amorphous In-Zn oxide (In:Zn = 1:5), O atom (bonded to 1 In and 3 Zn; 3.88 Å from the defect) (the higher in shift of 2 such) at interstitial H (charge +1; as a hydroxyl; nearest metals Zn at 2.3 Å, Zn at 2.4 Å, Zn at 2.8 Å, Zn at 2.8 Å and Zn at 2.8 Å) by r²SCAN (remark: not checked against measurements; a learned potential made the glass; without the cell's charged background, about 0.2 eV higher per unit of positive charge; with the core hole its sign may differ) -> initial-state O 1s core-level binding energy shift relative to the O average in the defect-free film 0.27 eV, initial-state O 1s core-level shift (CLS) from the same atom's binding energy in the pristine structure -0.16 eV
ordered AlSb0.75As0.25 [P-43m, no. 215], boron-for-antimony substitution, ordered alloy, chemical potentials referenced to the elemental phases by rev-vdW-DF2 with HSE06 band edges (remark: not checked against measurements) -> energy of defect formation with the Fermi level at the gap centre 1.90 eV, lowest-formation-energy charge state at midgap -2 e
freestanding (0001)-oriented film of wurtzite GaN (P63mc, 10 cation layers thick), 2×2 in-plane supercell, A = 35 Å², 3 OH⁻ added to the positive termination and an equal number of H⁺ to the negative one by one-shot HSE06 on r2SCAN+rVV10 orbitals and geometries (remark: not checked against measurements; sensitive to the arrangement of H; the k-mesh can miss a band edge) -> ionisation energy EI on the P+ side 5.69 eV, depth of the conduction band minimum below the vacuum level of the positive polar face 2.81 eV
p(2×2)-O on Ir(111) at a quarter monolayer in fcc hollows, band of the symmetric Ru-C stretch of CH bonded to two C and Ru (one mode per cell) at the reacting site after the step RuCp2 → C10H9Ru* + H* (RuCp2 dissociates at a C-H bond of a ring), cell area 1.0 nm² by r2SCAN+rVV10 (remark: not checked against measurements; the product may have lower forms) -> absolute IR intensity A per cell (E-field perpendicular to the surface) 0.0 km/mol